DFT results

Compound  Case  Theory  Remark  Log10 of the uptake rate on W(110) over that on SiO2 (150 °C)
clean W(110) vs. amorphous SiO2 with 4.1 OH/nm²  initial uptake of methoxo(methyl)bis(methylcyclopentadienyl)hafnium after the inhibitor acetic acid (100 Pa; a full layer wherever it stays), precursor at 10 Pa  transition-state theory on rev-vdW-DF2//r2SCAN+rVV10 (no better than guessing on published processes)  this method missed its lab check on sticking probabilities; first steps on ideal surfaces, not a film's selectivity; one patch of a glass that a learned potential made; the reference surface relaxed to a lower form; the slab has a lower form; this approach missed its lab check on selectivity; uptake on SiO2 may be too low; uptake on W(110) is rough  -40.2